{"compound": "P6_3mc ZnO with a substitutional P_Zn concentration of 5.9×10²⁰ cm⁻³ (1.39% of Zn sites)", "system": "without spin-orbit coupling, r2SCAN cell size and shape kept as before doping, periodically spaced neutral dopants, local point group 3m", "method": "TASK on r2SCAN geometries", "remark": "not checked against measurements", "Ev(doped) − Ev(undoped) for the lowest sublevel of the split edge [eV]": -0.319, "share of the valence-band-edge spectral weight in the lowest split level [%]": 19, "doping-induced shift of the second-lowest VBM-derived level [eV]": 0.120, "spectral weight of the second-lowest VBM-derived level [%]": 68}
{"compound": "cubic In₂O₃ (space group Ia-3) in which S replaces 1.04% of the O atoms (4.8×10²⁰ cm⁻³)", "system": "neutral dopants in a periodic supercell, undoped r2SCAN lattice parameters, without SOC", "method": "TASK on r2SCAN geometries", "remark": "not checked against measurements", "Ev(doped) − Ev(undoped) for the lowest sublevel of the split edge [eV]": -0.017, "share of the valence-band-edge spectral weight in the lowest split level [%]": 86, "doping-induced shift of the second-lowest VBM-derived level [eV]": 0.039, "spectral weight of the second-lowest VBM-derived level [%]": 8}
{"compound": "2H-MoSe2 (P63/mmc) with O on 6.25% of the Se sites (2.0×10²¹ cm⁻³)", "system": "bulk layered crystal, periodic array of neutral dopants, at the undoped r2SCAN+rVV10 lattice, no spin-orbit coupling", "method": "TASK on r2SCAN+rVV10 geometries", "remark": "not checked against measurements", "Ev(doped) − Ev(undoped) for the lowest sublevel of the split edge [eV]": -0.585, "share of the valence-band-edge spectral weight in the lowest split level [%]": 12, "doping-induced shift of the second-lowest VBM-derived level [eV]": 0.175, "spectral weight of the second-lowest VBM-derived level [%]": 81}
{"compound": "heavily doped InGaZnO₄ (R3m) in which 3.1×10²¹ antimony atoms per cm³ replace 25% of the zinc atoms", "system": "crystal with Ga layers and Zn layers kept apart, neutral dopants (q = 0) in a periodic array, cell vectors fixed at the undoped r2SCAN lattice, site symmetry 1, no spin-orbit interaction", "method": "TASK on r2SCAN geometries", "remark": "not checked against measurements; the host is distorted throughout the cell; another form is close in energy, and other methods may prefer it; its carriers are neither clearly free nor bound; the valence band edge is ill-defined", "Ev(doped) − Ev(undoped) for the lowest sublevel of the split edge [eV]": -0.479, "share of the valence-band-edge spectral weight in the lowest split level [%]": 12, "doping-induced shift of the second-lowest VBM-derived level [eV]": -0.089, "spectral weight of the second-lowest VBM-derived level [%]": 13, "ΔE on doping of the third-lowest level into which the VB edge splits [eV]": 0.530, "spectral weight of level 3 (third-lowest in energy) of the split valence band edge [%]": 9}
{"compound": "Zn-substituted AlP (F-43m, Al-site dopant fraction 6.25%, dopant concentration 1.5×10²¹ cm⁻³)", "system": "neutral dopants in a periodic supercell, undoped r2SCAN lattice parameters, without SOC", "method": "r2SCAN", "remark": "not checked against measurements", "Ev(doped) − Ev(undoped) for the lowest sublevel of the split edge [eV]": -0.546, "share of the valence-band-edge spectral weight in the lowest split level [%]": 9, "doping-induced shift of the second-lowest VBM-derived level [eV]": 0.190, "spectral weight of the second-lowest VBM-derived level [%]": 89}
{"compound": "silicon (space group Fd-3m) substitutionally doped with beryllium to 3.9×10²⁰ atoms/cm³ (0.781 atomic percent)", "system": "neutral dopants in a periodic supercell, undoped r2SCAN lattice parameters, without SOC", "method": "TASK on r2SCAN geometries", "remark": "not checked against measurements", "Ev(doped) − Ev(undoped) for the lowest sublevel of the split edge [eV]": -0.458, "share of the valence-band-edge spectral weight in the lowest split level [%]": 13, "doping-induced shift of the second-lowest VBM-derived level [eV]": 0.160, "spectral weight of the second-lowest VBM-derived level [%]": 87}
{"compound": "heavily doped InGaZnO₄ (R3m) in which 1.4×10²¹ selenium atoms per cm³ replace 11.1% of the gallium atoms", "system": "ordered uncharged dopants of point symmetry m, crystal with separate gallium and zinc layers, r2SCAN-optimized lattice of the undoped material, spin-orbit effects ignored", "method": "TASK on r2SCAN geometries", "remark": "not checked against measurements; another form is close in energy, and other methods may prefer it", "shift of the lowest minority-spin VBM-derived level upon doping [eV]": -0.175, "minority-spin spectral weight of the lowest level of the split valence band edge [%]": 8, "doping-induced shift of the second-lowest level of the split valence band edge (minority spin) [eV]": -0.004, "spectral weight of the next-to-lowest minority-spin level formed by the splitting of the top of the valence band [%]": 74, "minority-spin ΔE of the third-lowest split VBM level relative to the undoped VBM [eV]": 0.056, "minority-spin VB-edge spectral weight in the third-lowest split level [%]": 11}
{"compound": "2H-MoS₂ (space group P63/mmc) with Ti replacing 4.17% of the Mo atoms (7.7×10²⁰ cm⁻³)", "system": "non-SOC calculation, bulk layered phase, ordered array of charge-neutral dopants, undoped lattice constants from r2SCAN+rVV10", "method": "LAK on r2SCAN+rVV10 geometries", "remark": "not checked against measurements; its carriers just fill a band of the ordered array, and might be free in a random alloy", "Ev(doped) − Ev(undoped) for the lowest sublevel of the split edge [eV]": -0.671, "share of the valence-band-edge spectral weight in the lowest split level [%]": 10, "doping-induced shift of the second-lowest VBM-derived level [eV]": 0.150, "spectral weight of the second-lowest VBM-derived level [%]": 88}
{"compound": "Bi-substituted GaN (P63mc, N-site dopant fraction 2.78%, dopant concentration 1.2×10²¹ cm⁻³)", "system": "neutral dopants in a periodic supercell, undoped r2SCAN lattice parameters, without SOC", "method": "LAK on r2SCAN geometries", "remark": "not checked against measurements", "Ev(doped) − Ev(undoped) for the lowest sublevel of the split edge [eV]": -0.144, "share of the valence-band-edge spectral weight in the lowest split level [%]": 79, "doping-induced shift of the second-lowest VBM-derived level [eV]": 1.487, "spectral weight of the second-lowest VBM-derived level [%]": 13}
{"compound": "γ-InSe (R3m) with P on 2% of the Se sites (3.4×10²⁰ cm⁻³)", "system": "bulk layered crystal, periodic array of neutral dopants, site beside 3 In (in its layer's lower half, along z), at the undoped r2SCAN+rVV10 lattice, site symmetry 3m, no spin-orbit coupling", "method": "TASK on r2SCAN+rVV10 geometries", "remark": "not checked against measurements; another form is close in energy, and other methods may prefer it", "Ev(doped) − Ev(undoped) for the lowest sublevel of the split edge [eV]": -0.504, "share of the valence-band-edge spectral weight in the lowest split level [%]": 9, "doping-induced shift of the second-lowest VBM-derived level [eV]": 0.101, "spectral weight of the second-lowest VBM-derived level [%]": 91}
{"compound": "heavily beryllium-doped 3C-SiC (F-43m, doping concentration 1.5×10²¹ cm⁻³, 3.12% Si-site substitution)", "system": "without spin-orbit coupling, r2SCAN cell size and shape kept as before doping, periodically spaced neutral dopants, local point group 3m", "method": "r2SCAN", "remark": "not checked against measurements; another form is close in energy, and other methods may prefer it; its carriers are neither clearly free nor bound; the valence band edge is ill-defined", "shift of the lowest minority-spin VBM-derived level upon doping [eV]": -0.527, "minority-spin spectral weight of the lowest level of the split valence band edge [%]": 7, "doping-induced shift of the second-lowest level of the split valence band edge (minority spin) [eV]": -0.195, "spectral weight of the next-to-lowest minority-spin level formed by the splitting of the top of the valence band [%]": 22, "minority-spin ΔE of the third-lowest split VBM level relative to the undoped VBM [eV]": 0.170, "minority-spin VB-edge spectral weight in the third-lowest split level [%]": 59}
{"compound": "Zn-substituted BAs (F-43m, B-site dopant fraction 3.12%, dopant concentration 1.1×10²¹ cm⁻³)", "system": "neutral dopants in a periodic supercell, undoped r2SCAN lattice parameters, without SOC", "method": "HSE06 on r2SCAN geometries", "remark": "not checked against measurements", "Ev(doped) − Ev(undoped) for the lowest sublevel of the split edge [eV]": -1.057, "share of the valence-band-edge spectral weight in the lowest split level [%]": 12, "doping-induced shift of the second-lowest VBM-derived level [eV]": 0.270, "spectral weight of the second-lowest VBM-derived level [%]": 85}
{"compound": "P63mc 4H-SiC with 1.56% substitution of Si by O (7.6×10²⁰ cm⁻³)", "system": "q = 0 dopants repeated periodically, hexagonal site bonded to 4 C, r2SCAN lattice constants of the undoped host, Cₛ site symmetry, spin-orbit omitted", "method": "TASK on r2SCAN geometries", "remark": "not checked against measurements; another form is close in energy, and other methods may prefer it", "shift of the lowest minority-spin VBM-derived level upon doping [eV]": -0.345, "minority-spin spectral weight of the lowest level of the split valence band edge [%]": 10, "doping-induced shift of the second-lowest level of the split valence band edge (minority spin) [eV]": 0.023, "spectral weight of the next-to-lowest minority-spin level formed by the splitting of the top of the valence band [%]": 42, "minority-spin ΔE of the third-lowest split VBM level relative to the undoped VBM [eV]": 0.155, "minority-spin VB-edge spectral weight in the third-lowest split level [%]": 37}
{"compound": "heavily magnesium-doped 3C-SiC (F-43m, doping concentration 1.5×10²¹ cm⁻³, 3.12% C-site substitution)", "system": "without spin-orbit coupling, r2SCAN cell size and shape kept as before doping, periodically spaced neutral dopants, local point group 3m", "method": "TASK on r2SCAN geometries", "remark": "not checked against measurements; another form is close in energy, and other methods may prefer it", "Ev(doped) − Ev(undoped) for the lowest sublevel of the split edge [eV]": -0.189, "share of the valence-band-edge spectral weight in the lowest split level [%]": 78, "doping-induced shift of the second-lowest VBM-derived level [eV]": 1.556, "spectral weight of the second-lowest VBM-derived level [%]": 10}